[DFT-HSE06] LaRhAl5 intermetallic (No. 123) (remark: doubtful: it includes the strain energy of another functional's geometry): heat of formation = -0.68 eV atom⁻¹